Calculations on a Ga atom (bonded to 4 O; 3.75 Å from the defect) at interstitial H (charge -1; as a hydroxyl; nearest metals Zn at 2.6 Å, Zn at 2.6 Å, In at 2.6 Å, In at 2.6 Å and Ga at 2.7 Å) in amorphous In-Ga-Zn oxide (In:Ga:Zn = 5:1:3) with LAK on r²SCAN geometries (remark: such values missed their lab check; a learned potential made the glass; metals trap two of the electrons, and in HSE06 such forms are almost never as stable as charge +1; includes a lasting rearrangement of the glass) yield a ⁷¹Ga quadrupolar coupling constant C_Q of 24.3 MHz. With r²SCAN with semicore states, we obtain for an O atom (bonded to 1 In and 2 Ga at 1.84 to 2.15 Å) (the lower in coupling of 2 such) in amorphous phase of In-Ga-Zn-O with 2:3:1 cation stoichiometry (defect-free, quenched sample 7) (remark: such values missed their lab check; a learned potential made the glass) a ¹⁷O quadrupole coupling C_Q (eQV_zz/h) of 4.35 MHz. With PBEsol on r²SCAN+rVV10 geometries, we obtain for a free-standing rutile (P42/mnm) SnO2(110) slab with 6 cation layers (2×1 cell, bare, doped with 1 Ti for Sn per 43 Å² cell, dopants in the outermost cation layer) (remark: the same calculation in r2SCAN+rVV10 missed its lab check) a dopant segregation energy from the center of the film (negative when segregation is favored) of -0.521 eV per Ti. Calculations on Hf on Al's site next to O on N's site in wurtzite AlN (space group P63mc) (charge +1, spin 1/2, about C1 symmetry, nucleus: Hf with 3 N at 1.99 to 2.10 Å and 1 O at 2.13 Å, part of the defect and with the most spin) with HSE yield an atomic spin population (Voronoi partitioning) of 0.347 electrons, a s-projected spin magnetization within the atom's PAW sphere of 0.006 electrons, a p-orbital spin population in the atom's PAW sphere of 0.015 electrons and a d-orbital spin population in the atom's PAW sphere of 0.203 electrons. With HSE, we obtain for the hydrogen–carbon complex (H_i–C_O) in corundum (Al2O3) (net spin 1 μB at charge +2 and 0 μB at charge +1, in a metastable form at charge +2) (remark: one charge is never the lowest (negative U)) a mass-weighted structural difference ΔQ = (Σ mi ΔR_i²)^½ between charge states +2 and +1 of 1.82 amu^½ Å and a maximum atomic displacement between charge states +2 and +1 of 0.46 Å. Calculations on the etch step *YF3 + *O + HF(g) + HF(g) → *YF3-F + *O-H + HF(g) (HF splitting its H-F bond over YF3 and O, with a second HF as the proton's relay) on fluorinated bixbyite Y2O3(111), with 9.3 F per nm² (1.94 nm² cell) with HSE06-D3(BJ)//r²SCAN+rVV10 (remark: not checked against measurements; the surface has many forms, and lower ones may exist) yield a co-adsorption energy of the two reactant molecules (negative if bound) of -1.34 eV, a relative energy of the separated products (separated reactants = 0) of 0.13 eV and an energy of reaction from infinitely separated reactants to surface-bound products prior to desorption of -0.94 eV. Calculations on the 12 non-hydroxyl O atoms (those within 4 Å of the defect) at interstitial H (charge +1; as a hydroxyl; nearest metals Ga at 2.4 Å, Ga at 2.6 Å, Zn at 2.6 Å, Ga at 2.6 Å and Zn at 3.2 Å) in amorphous Ga-Zn-O with Ga:Zn = 2:1 with r²SCAN (remark: not checked against measurements; a learned potential made the glass; without the cell's charged background, about 0.2 eV higher per unit of positive charge) yield an average initial-state O 1s BE shift vs. the same atoms in the defect-free cell of 0.18 eV. With r²SCAN+rVV10, we obtain for the etch step (*Ge)2(*GeH)Ge(CH3) + H2O(g) → (*Ge)2Ge(CH3)(OH) + *GeH2 (H2O breaking the Ge-Ge dimer bond) on (100) germanium with a 2×1 dimer reconstruction and every dimer atom singly H-terminated (1.28 nm² cell) (remark: so low a frequency is only rough) a TS imag. freq. (lower limit) of 151 cm-1. Calculations on the etch step (*O)3Si(SH) + H2O(g) → (*O)2Si(OH)(SH) + *OH (H2O breaking the Si-O back bond) on (101)-oriented α-cristobalite SiO2 with 4.9 single surface silanol groups per square nanometer (1.63 nm² cell) with transition-state theory on HSE06-D3(BJ)//r²SCAN+rVV10 with a CCSD(T) cluster correction (remark: r2SCAN+rVV10 missed its lab check on barriers) yield a log₁₀ of the surface reaction rate constant k (s⁻¹) from the adsorbed state at 25 °C of -22.8, a log₁₀ of the surface reaction rate constant k (s⁻¹) from the adsorbed state at 250 °C of -7.8 and a log₁₀ of the surface reaction rate constant k (s⁻¹) from the adsorbed state at 600 °C of 0.1. Calculations on a silicon dangling bond back-bonded to three silicon atoms near the interface of Al2O3 with Si(001) (0.9 Å into the Si from interface 1, the upper (001) face of Si against Al2O3, total charge 0, reaction: Si-H → bare Si + H on a nearby anion) with RPBE (remark: one path at one site in one model; the same calculation in HSE06 missed its lab check) yield an Ea (forward) of 0.57 eV, a backward barrier of 0.53 eV and an EFS − EIS of 0.04 eV. With PBE0-D3(BJ)//ωB97X-D3(BJ), we obtain for the gas-phase dissociative ionization e⁻ + SbCl3(NHMe2) → SbCl2(NHMe2)⁺ + Cl + 2 e⁻ (remark: not checked against measurements) a thermodynamic energy threshold E_thr at 0 K of 9.59 eV. Calculations on an uncharged 180° domain wall in an SnS-type monolayer of Pb2STe (Pb and S above, Pb and Te below) (started on a row with an upper metal, two walls per 6 cells) with r²SCAN+rVV10 (remark: not checked against measurements; the wall may be at a saddle, and functionals differ widely) yield a domain wall formation energy (< 0 when stripe domains are lower in energy) of 22.50 meV/Å and a maximum polar displacement between domain walls normalized to the single-domain value of 1.08. With r²SCAN ΔSCF on r²SCAN+rVV10 geometries, we obtain for a C atom (in C6H18N3Ti; bonded to 3 H and N; one of 6 alike) of the adsorbed product of the step O-H* + Ti(NMe2)4 → O-Ti(NMe2)3* + HNMe2 on OH-terminated bixbyite In2O3(111) with a bridging OH density of 3.4 nm⁻² (coverage 0.56 per nm²) (remark: not checked against measurements; the product may have lower forms) a shift of the C 1s binding energy relative to C bonded to 3 H and N in gaseous Ti(NMe2)4, mean over 8 alike atoms of -1.03 eV, an initial-state part of the C 1s shift (relative to C bonded to 3 H and N in gaseous Ti(NMe2)4, a mean over 8 such atoms) of 0.06 eV and a final-state (screening) part of the C 1s shift (relative to C bonded to 3 H and N in gaseous Ti(NMe2)4, a mean over 8 such atoms) of -1.09 eV. With LAK on r²SCAN geometries, we obtain for the O atom (of those within 4 Å) whose 1s level changes most at an O vacancy holding one H (charge +1) in amorphous phase of In-Ga-Zn-O with 1:2:1 cation stoichiometry (remark: such values missed their lab check; a learned potential made the glass; some sites include a lasting rearrangement of the glass) a size of the quadrupole coupling C_Q of ¹⁷O, mean over the 3 sites where it's bonded to 1 In, 1 Ga and 1 Zn of 5.47 MHz. With HSE06 on r²SCAN geometries, we obtain for an O atom (bonded to 3 In; 3.17 Å from the defect) at an O vacancy with one H 2.7 Å away (charge -1; as H on metal; the missing O was bonded to 2 In and 1 Zn; the metals nearest to the vacant site are Zn at 1.7 Å, In at 1.7 Å, In at 2.3 Å, Zn at 3.2 Å and In at 3.3 Å) in InGaZnO4 (amorphous, low density, 5.53 g/cm³) (remark: such values missed their lab check; a learned potential made the glass; metals trap two of the electrons, and in HSE06 such forms are almost never as stable as charge +1) a ¹⁷O quadrupole coupling C_Q (eQV_zz/h) of 4.04 MHz. Calculations on an O atom (of a hydroxyl; neighbours Ga at 1.90 Å (which has 4 O), Zn at 2.14 Å (4 O), Zn at 2.33 Å (4 O); H at 0.989 Å; 0.99 Å from the defect) at interstitial H (charge +1; as a hydroxyl; nearest metals Ga at 2.4 Å, Ga at 2.6 Å, Zn at 2.6 Å, Zn at 2.6 Å and Zn at 2.6 Å) in amorphous Ga-Zn-O with Ga:Zn = 1:1 with LAK with a full core hole on r²SCAN geometries (remark: such values missed their lab check; a learned potential made the glass; includes a lasting rearrangement of the glass) yield a shift in the O K-edge absorption threshold with respect to the same atom without the defect of 2.07 eV and an O K-edge XAS centroid shift vs. the same atom in the defect-free structure of 1.13 eV. Calculations on a single Cr adatom at a close-packed step of Au(100) with transition-state theory on PBEsol with r²SCAN+rVV10's prefactor (remark: the same calculation in r2SCAN+rVV10 missed its lab check on barriers) yield a ledge-diffusion hop rate per path along the step bottom at 25 °C of 16000 s⁻¹, a ledge-diffusion hop rate per path along the step bottom at 100 °C of 780000 s⁻¹, a ledge-diffusion hop rate per path along the step bottom at 250 °C of 6.7e+07 s⁻¹ and a ledge-diffusion hop rate per path along the step bottom at 400 °C of 7.9e+08 s⁻¹. With HSE06 on r²SCAN geometries, we obtain for an O atom (bonded to 2 In and 2 Zn; 3.83 Å from the defect) at an O vacancy holding one H (charge -1; as H on metal; the missing O was bonded to 4 Zn; nearest metals Zn at 1.7 Å, Zn at 1.8 Å, Zn at 1.9 Å, Zn at 2.1 Å and Zn at 3.2 Å) in amorphous In-Zn oxide (In:Zn = 1:5) (remark: such values missed their lab check; a learned potential made the glass; it may ionize in a larger cell; metals trap two of the electrons, and in HSE06 such forms are almost never as stable as charge +1) a ¹⁷O quadrupole coupling C_Q (eQV_zz/h) of 2.74 MHz. With CCSD(T) with measured sublimation enthalpies, we obtain for WF6(g) + 3/2 SiH2I2(g) → W(s) + 3/2 SiF4(g) + 3 HI(g) a reaction enthalpy at 298 K of -4.54 eV. With HSE, we obtain for Zn on S's site in free-standing monolayer 2H-WS2 (remark: such values missed their lab check) a (+1/0) donor level above the valence band of 0.44 eV, a (+1/0) donor level below the conduction band of 1.92 eV, a Fermi-level position of the +1/0 charge-state transition, with the vacuum level as zero of -5.68 eV, a (0/−1) acceptor level above the valence band of 1.81 eV, a (0/−1) acceptor level below the conduction band of 0.55 eV and a Fermi-level position of the 0/-1 charge-state transition, with the vacuum level as zero of -4.30 eV. With HSE, we obtain for the silicon–germanium complex (Si_Zr–Ge_Zr) in m-ZrO2 (charge -1, spin 1/2, about C1 symmetry, nucleus: O with 1 Ge at 1.87 Å and 2 Zr at 2.09 to 2.13 Å, 1.87 Å from the atom with the most spin) (remark: this charge is never the stable one) a p-orbital spin population in the atom's PAW sphere of 0.046 electrons. Calculations on the hydrogen–titanium complex (H_i–Ti_Mg) in periclase (MgO) (charge 0, spin 1/2, about Cs symmetry, nucleus: Mg with 1 H at 1.84 Å and 6 O at 2.09 to 2.26 Å, 2.87 Å from the atom with the most spin, mean of 2 alike) with HSE (remark: the isotropic part lacks core polarization) yield a ²⁵Mg principal hyperfine coupling constant of smallest magnitude of 0.15 MHz, a ²⁵Mg principal hyperfine coupling constant of intermediate magnitude of 0.83 MHz and a largest-magnitude principal value of the ²⁵Mg hyperfine tensor of 0.90 MHz. With r²SCAN, we obtain for boundary diffusion of Cu along the Σ5 (001) TGB in face-centered cubic Rh (remark: this method missed its lab check) an Ea along [310], with any defect formation energy included of 1.80 eV and an Ea along [-130], with any defect formation energy included of 1.80 eV. Calculations on SrTiO3 in the cubic Pm-3m structure with 12.5% of the Sr atoms replaced by La (2.1×10²¹ cm⁻³) (periodic array of neutral dopants, at the undoped r2SCAN lattice, no spin-orbit coupling) with HSE06 on r²SCAN geometries (remark: not checked against measurements; forms that distort the whole host were lower) yield a relative band velocity at EF (doped/undoped, with the dopant-array band-folding correction) of 1, an unfolded spectral weight at the Fermi wave vector kF of 98 %, a La contribution to the band at the Fermi level of 0.7 % and a pre-doping band weight on the replaced atom at EF of 0.2 %. Calculations on gaseous InMe2(PH3) (name: dimethyl(phosphine)indium) with binary-encounter-Bethe (BEB) theory on Hartree-Fock orbitals with an ωB97M-V threshold (remark: this method missed its lab check) yield a maximum total ionisation cross section by electron impact of 15.6 Å². With HSE06-D3//r²SCAN+rVV10, we obtain for RuO4 adsorbed on bare wurtzite-phase ZnO(10-10) (coverage 0.75 per nm², intact) (remark: not checked against measurements; the gap nearly closes, so it's sensitive to the cell and method) an E_slab+ads − E_slab − E_ads,free of -0.82 eV. Calculations on the gas-phase protolysis Rh(EtCp)(cod) + CH3OH → Rh(CH3O)(cod) + EtCpH (EtCpH: 1-ethylcyclopentadiene, cod: 1,5-cyclooctadiene) with ωB97X-D3(BJ) yield a ΔS‡ (298 K, 1 bar, singlet path, vs. separated reactants) of -172.8 J/(mol K) and a zero-point energy correction to the activation enthalpy from separated reactants (singlet pathway) of -6.7 kJ mol⁻¹. Calculations on the band of the symmetric S-O stretch of O bonded to Hf and S (mixed with the skeletal bend at S bonded to C and three O; one mode per cell) at the reacting site after the step OH* + MeSO3H → O3SMe* + H2O on hydroxylated monoclinic HfO2(-111) with terminal and bridging OH densities of 2.3 and 2.3 nm⁻² respectively (1.3 nm² cell) with GGA-PBEsol (remark: such values missed their lab check in r2SCAN+rVV10; the product may have lower forms) yield a harmonic frequency of 1007 cm-1. Calculations on argon interstitial migration in intermetallic PtAl2 (space group Fm-3m, cubic) (at rest Ar takes a site of Pt and pushes that atom out, at the highest saddle for diffusion in three dimensions, Ar next to 2 Pt and 4 Al, host Al displaced off the lattice sites) with r²SCAN (remark: the saddle has a very soft mode, so its vibrations are rough) yield an Ar LVM energy (lowest of 3 modes, fixed host) of 5 meV, an Ar vibrational energy ħω (middle of three modes, frozen host lattice) of 12 meV and an energy of the highest of the three local vibrational modes of Ar in a frozen host lattice of 37 meV. With optB88-vdW on rev-vdW-DF2 geometries, we obtain for an ordered monolayer of the carboxylic acid C7H6O2 (R-COOH → RCOO* + H*, R = phenyl, H* on a surface anion) on bare RuO2(110) (3.4 molecules per nm², 2 per cell) (remark: not checked against measurements; r2SCAN+rVV10's magnetism here may be an artefact; noisy by about 0.05 eV) a work function of the bare surface of 5.76 eV. With LAK on r²SCAN geometries, we obtain for a Ga atom (bonded to 5 O at 1.89 to 2.19 Å) in amorphous In-Ga oxide (In:Ga = 1:1) (defect-free, quenched sample 8) (remark: such values missed their lab check; a learned potential made the glass) a ⁷¹Ga quadrupolar coupling constant C_Q of -20.4 MHz. With HSE06 on r²SCAN+rVV10 geometries, we obtain for Sc-substituted polar orthorhombic HfO2 with Sc on 6.25% of cation sites and 1.56% of the O sites vacant to compensate it ((111) film at -2% biaxial strain, one quasi-random Hf30Sc2O63 cell, uniform polarization reversal with oxygen crossing the cation planes, through Pbcm) (remark: not checked against measurements) a ferroelectric switching barrier of 173.5 meV per formula unit.